Calculated properties

a (100)-oriented tetragonal BrH4P surface (P4/nmm, #129) was studied in r2SCAN+rVV10, where its surface energy per unit area equals 0.2 J/m^2.